Calculated properties

tetragonal SrCaZr2O6 in I-42m, No. 121 / MACE-MPA-0 (machine-learned potential) (remark: without LO-TO splitting) / maximum zone-center phonon frequency (no LO-TO splitting): 772 cm-1
Mo4S3Se3Te2 in Pm / PET-MAD-S 1.6+D3(BJ) (machine-learned potential) / K_0: 45 GPa
MgTiO3 in Cm / AM05 (remark: doubtful) / m_e*: 2.98 mₑ
monoclinic titanium orthosilicate in P2, No. 3, +2.25% [010] uniaxial strain / SevenNet-0 (machine-learned potential) / atomic volume: 17.1 Å³ per atom
tetragonal bismuth antimonide in P4/mmm, No. 123, starting from the P4/mmm structure / WC / calculated band gap: 0.00 eV
trigonal Ag2AuSn in P3m1, No. 156, +0.5% (0001) biaxial strain / vdW-DF-cx (remark: doubtful) / electronic DOS in a window of about ±0.2 eV centered on the Fermi energy: 0.299 states/eV per atom
orthorhombic TiPdSi2 in Pmc2_1, No. 26, +2% (010) biaxial strain / PET-MAD-S 1.6 (machine-learned potential) / atomic volume: 14.9 Å³ per atom
ZnAuAg2 in Pmm2 / DFT-LDA (remark: doubtful) / ⟨v_F⟩: 10.28 10⁵ m/s
Cd2SSe in P3m1, +1.5% uniaxial strain along [0001], other dimensions held / GGA-PBEsol / calculated band gap: 0.60 eV
monoclinic Al3As2Sb in Cm, No. 8 / SevenNet-0 (machine-learned potential) (remark: without LO-TO splitting) / maximum zone-center phonon frequency (no LO-TO splitting): 318 cm-1
orthorhombic CdZn4SSe4 in Imm2, No. 44, shear strain of +3.6% between the [001] and [100] directions / GGA-PBEsol / m_e*: 0.09 mₑ
monoclinic Rb4Ni2O5 in P2_1/c, No. 14 / r²SCAN / highest spin moment of any atom: 1.730 μ_B